Q: What does r²SCAN+rVV10//rev-vdW-DF2 give for the reaction CH₃NC(CH₃)NC* + O* → CH₂NC(CH₃)NC* + OH* on the Ir(111) surface (remark: not checked against measurements)?
A: The reaction energy (each species adsorbed separately) is -0.19 eV.

Task: estimate the RPBE + a Boltzmann size-effect model result for D022 NbPd₃ (No. 139) (no grain boundaries, completely diffuse surface scattering, orientation average) (remark: not checked against measurements; its bulk resistivity comes from a calculation that missed its lab check).
Answer: square-wire resistivity at 295 K (5 nm wide) 46.5 μΩ cm, square-wire resistivity at 295 K (10 nm wide) 31.1 μΩ cm, square-wire resistivity at 295 K (20 nm wide) 23.2 μΩ cm and square-wire resistivity at 295 K (50 nm wide) 18.5 μΩ cm

Q: What does r²SCAN+rVV10 give for a vacuum-separated HfO₂ (100) slab containing 6 cation planes and constructed from the antipolar orthorhombic structure (space group Pbca) (Miller indices based on a 10.0 × 5.2 × 5.0 Å unit cell, each surface carrying 2 extra O in peroxide form per 26 Å² cell) (remark: not checked against measurements)?
A: The change from the bulk in the spacing between cation layers 1 and 2 (counted from the face with the higher vacuum level) is 1.8 %, the change from the bulk in the spacing between cation layers 2 and 3 (counted from the face with the higher vacuum level) is 0.0 %, the change from the bulk in the spacing between cation layers 3 and 4 (counted from the face with the higher vacuum level) is 0.4 %, the change from the bulk in the spacing between cation layers 4 and 5 (counted from the face with the higher vacuum level) is -0.3 % and the change from the bulk in the spacing between cation layers 5 and 6 (counted from the face with the higher vacuum level) is 5.2 %.

Task: estimate the r2SCAN result for Pb interstitial in hydrogenated amorphous silicon carbonitride (a-SiCN:H, 39 at.% H) (mean over the most stable site of each cell) (remark: not checked against measurements; the glass is a bond-switching model).
Answer: transition level above valence band (+2/0) 0.94 eV

Task: estimate the ωB97M-V//r²SCAN+rVV10 result for the reaction SiH2Cl2(g) → SiH2Cl* + Cl* (dissociative adsorption; SiH2Cl goes to the Ge atom and Cl to the Si atom) at the two atoms of one dimer (bare Si and bare Ge) on (001)-(2×1) surface of Si₀.₇₅Ge₀.₂₅ strained to silicon (−1.0%), hydrogen-terminated away from the reaction site (cell cross-section 2.36 nm² parallel to the surface) (remark: r2SCAN+rVV10 missed its lab check on barriers; a barrierless path may exist; one random arrangement of the alloy).
Answer: activation barrier (from the adsorbed state) 0.23 eV, transition-state energy (relative to the separated reactants) -0.33 eV, reverse barrier 1.94 eV and overall barrier (largest rise from any state to a later one) 0.23 eV

Task: estimate the RPBE ΔSCF on r²SCAN+rVV10 geometries result for an O atom (bonded to 3 Ru of the surface; one of 2 alike) of reacted RuO4 (split into O2Ru (on Ru) and 2 × O (on Ru)) on clean (0001) surface of ruthenium (surface concentration Γ = 0.99 nm⁻²) (remark: its lab check passed, but had no case like this; other products may be lower).
Answer: core-level O 1s binding energy (from the Fermi level, calibrated to one measured line) 530.33 eV

Q: What does rev-vdW-DF2//r²SCAN+rVV10 give for the reaction CH3(g) + H* → CH4(g) (abstraction by a radical) at a surface C atom on H-covered diamond(001)-2×1 (1.01 nm² cell) (remark: not checked against measurements)?
A: The adsorption energy before reaction (negative if bound) is -0.12 eV, the reaction energy (from the separated reactants to the separated products) is -0.14 eV, the reaction energy (from the separated reactants to the adsorbed products, before desorption) is -0.28 eV and the desorption energy of the gaseous product is 0.14 eV.

Task: estimate the r²SCAN-D4//ωB97X-D3(BJ) result for gaseous GeCl3(NiPr2) (name: trichloro(diisopropylamino)germane) (remark: not checked against measurements).
Answer: vertical ionization energy 8.31 eV, adiabatic ionization energy 7.82 eV, adiabatic electron affinity 1.49 eV and anion vertical detachment energy 2.96 eV

Q: What does HSE06 on r²SCAN geometries give for an O atom (neighbours Ga at 1.82 Å (which has 4 O), Ga at 1.87 Å (5 O), Ga at 2.10 Å (5 O); 2.42 Å from the defect) at an O vacancy holding one H (charge -1; as H on metal; the missing O was bonded to 4 Ga; nearest metals Ga at 1.7 Å, Ga at 2.0 Å, Ga at 2.2 Å, Ga at 2.2 Å and Ga at 3.3 Å) in amorphous indium gallium oxide with an atomic In:Ga ratio of 1:2 (remark: such values missed their lab check; a learned potential made the glass; it may ionize in a larger cell; metals trap two of the electrons, and in HSE06 such forms are almost never as stable as charge +1)?
A: The quadrupole coupling C_Q of ¹⁷O is 6.45 MHz and the field-gradient asymmetry η is 0.23.

Task: estimate the ωB97M-V//ωB97X-D3(BJ) result for the gas-phase ion-pair formation e⁻ + SiH(NsBu2) → Si(NsBu2)⁺ + H⁻ + e⁻ (remark: not checked against measurements).
Answer: thermochemical threshold energy at 0 K 8.12 eV

Task: estimate the PBEsol ΔSCF on r²SCAN+rVV10 geometries result for a C atom (in a molecule with no bond to the surface; bonded to 3 H and Si; one of 3 alike) of intact adsorbed SiMe3(NMe2) on Si(100)-(2×1) with every dimer capped by one OH and one H, the OH groups aligned on one side of the row (surface concentration Γ = 0.85 nm⁻²) (remark: its lab check passed, but had no case like this).
Answer: core-level C 1s binding energy (from the vacuum level of the adsorbate-free surface, calibrated to one measured line) 289.17 eV

Q: What does HSE06 give for Feᵢ in 4H-carborundum (4H polytype, charge +1, spin 3/2, about C3v symmetry, nucleus: Si with 4 C at 1.81 to 2.01 Å and 1 Fe at 2.15 Å, 2.15 Å from the atom with the most spin, mean of 3 alike) (remark: the isotropic part lacks core polarization)?
A: The principal ²⁹Si hyperfine value (smallest in size) is 6.54 MHz, the principal ²⁹Si hyperfine value (middle in size) is 7.94 MHz and the principal ²⁹Si hyperfine value (largest in size) is 8.55 MHz.